First-principles data

Within r2SCAN+rVV10, Tb7NiI12 (R-3) is found to have a shortest Tb–Ni distance of 2.63 Å and a shortest Tb–I distance of 3.06 Å.

Within r2SCAN, Ba6AuZn5 (Cmmm) is found to have a shortest Ba–Zn distance of 3.42 Å and a shortest Ba–Au distance of 3.48 Å.

Sc5Pt2Ga5 (C2/m) was studied in r2SCAN, where its shortest Pt–Ga distance equals 2.53 Å, its shortest Sc–Pt distance equals 2.67 Å, its dNN(Ga–Ga) equals 2.68 Å and its shortest Sc–Ga distance equals 2.76 Å.

YbHf2Ir3 (P4/mmm) was studied in r2SCAN, where its shortest Hf–Ir distance equals 2.73 Å and its shortest Yb–Ir distance equals 3.07 Å.

Within r2SCAN, La4RuPt2 (Pbam) is found to have a shortest La–Ru distance of 2.72 Å and a shortest La–Pt distance of 3.01 Å.

TlPm(SeO4)2 (C2/m) was studied in r2SCAN, where its shortest Se–O distance equals 1.61 Å, its shortest Pm–O distance equals 2.31 Å and its shortest Tl–O distance equals 2.95 Å.

Within r2SCAN, Sr2Pd6As5 (I4/mmm) is found to have a shortest Pd–As distance of 2.53 Å, a dNN(As–As) of 2.54 Å and a shortest Sr–As distance of 3.31 Å.

Within r2SCAN, Ba4ZnGa3 (Pmm2) is found to have a shortest Zn–Ga distance of 2.47 Å, a dNN(Ga–Ga) of 2.56 Å, a shortest Ba–Ga distance of 3.38 Å and a shortest Ba–Zn distance of 3.40 Å.

C24H22Cl2N4O6 (P-1) was studied in r2SCAN+rVV10, where its shortest H–N distance equals 1.04 Å, its shortest C–H distance equals 1.08 Å, its shortest C–O distance equals 1.25 Å, its shortest C–N distance equals 1.31 Å, its dNN(C–C) equals 1.38 Å and its shortest C–Cl distance equals 1.74 Å.

SrPtZn (P63/mmc) was studied in r2SCAN, where its shortest Pt–Zn distance equals 2.52 Å and its shortest Sr–Pt distance equals 3.30 Å.

Within r2SCAN+U, V5O12 (P21/c) is found to have a shortest V–O distance of 1.63 Å.

Fr2NpO4 (I4/mmm) was studied in r2SCAN+U, where its shortest Np–O distance equals 1.89 Å and its shortest Fr–O distance equals 3.15 Å.

Within r2SCAN, SrTaO2N (strontium tantalum oxynitride) (Ima2) is found to have a shortest Ta–N distance of 1.96 Å, a shortest Ta–O distance of 1.98 Å and a shortest Sr–O distance of 2.59 Å.

Pr2US5 (Pnma) was studied in r2SCAN, where its shortest U–S distance equals 2.67 Å and its shortest Pr–S distance equals 2.94 Å.

La3Mg3Zn8 (Immm) was studied in r2SCAN, where its dNN(Zn–Zn) equals 2.51 Å, its shortest Mg–Zn distance equals 2.72 Å and its shortest La–Zn distance equals 3.20 Å.

Ag2SbSeS2 (Cmc21) was studied in r2SCAN+rVV10, where its shortest Sb–S distance equals 2.41 Å, its shortest Ag–S distance equals 2.49 Å and its shortest Sb–Se distance equals 2.53 Å.

Within r2SCAN, MgPd8Cu2 (C2/m) is found to have a shortest Pd–Cu distance of 2.64 Å, a dNN(Pd–Pd) of 2.68 Å and a shortest Mg–Pd distance of 2.72 Å.

RbHgGeSe3 (C2/m) was studied in r2SCAN+rVV10, where its shortest Ge–Se distance equals 2.29 Å, its shortest Hg–Se distance equals 2.47 Å and its shortest Rb–Se distance equals 3.38 Å.

Na2InNp3Te6 (C2/m) was studied in r2SCAN+rVV10, where its shortest Np–Te distance equals 3.14 Å, its shortest Na–Te distance equals 3.27 Å and its shortest In–Te distance equals 3.30 Å.

Within r2SCAN+rVV10, BaAg2GeSe3S (Cm) is found to have a shortest Ge–S distance of 2.22 Å, a shortest Ge–Se distance of 2.35 Å, a shortest Ag–S distance of 2.59 Å and a shortest Ba–S distance of 3.31 Å.

Within r2SCAN, ZrCo6Ge6 (Immm) is found to have a shortest Co–Ge distance of 2.38 Å, a dNN(Ge–Ge) of 2.44 Å and a shortest Zr–Ge distance of 2.62 Å.

PbGdCuSe3 (Cmcm) was studied in r2SCAN+rVV10, where its shortest Cu–Se distance equals 2.44 Å, its shortest Gd–Se distance equals 2.86 Å and its shortest Pb–Se distance equals 3.11 Å.

AgZn2F5 (Cmcm) was studied in r2SCAN, where its shortest Zn–F distance equals 1.98 Å and its shortest Ag–F distance equals 2.41 Å.

Na2Ag2CdBr6 (C2/m) was studied in r2SCAN+rVV10, where its shortest Cd–Br distance equals 2.73 Å, its shortest Ag–Br distance equals 2.80 Å and its shortest Na–Br distance equals 2.90 Å.

Sc2TiPt9 (P4/mmm) was studied in r2SCAN, where its dNN(Pt–Pt) equals 2.75 Å, its shortest Ti–Pt distance equals 2.75 Å and its shortest Sc–Pt distance equals 2.80 Å.

TiV3Ga2C2 (P3m1) was studied in r2SCAN, where its shortest V–C distance equals 2.02 Å, its shortest Ti–C distance equals 2.08 Å and its shortest V–Ga distance equals 2.70 Å.

Within r2SCAN, A15 Zr3Sn is found to have a dNN(Zr–Zr) of 2.82 Å and a shortest Zr–Sn distance of 3.15 Å.

BaSrGa4 (Immm) was studied in r2SCAN, where its dNN(Ga–Ga) equals 2.52 Å, its shortest Sr–Ga distance equals 3.53 Å and its shortest Ba–Ga distance equals 3.54 Å.

Ba3Al2Sn4 (C2/m) was studied in r2SCAN, where its shortest Al–Sn distance equals 2.77 Å and its shortest Ba–Sn distance equals 3.45 Å.

Within r2SCAN, Cs2BaHgF6 (Fm-3m) is found to have a shortest Hg–F distance of 2.30 Å, a shortest Ba–F distance of 2.52 Å and a shortest Cs–F distance of 3.40 Å.

PtSn2 (P21/c) was studied in r2SCAN, where its shortest Pt–Sn distance equals 2.67 Å.

Within r2SCAN+rVV10, C10H10Br2Cl4CuN2 (P-1) is found to have a shortest N–H distance of 1.03 Å, a shortest H–C distance of 1.08 Å, a dNN(C–C) of 1.38 Å, a shortest C–Br distance of 1.87 Å, a shortest H–Cl distance of 2.14 Å and a shortest Cu–Cl distance of 2.23 Å.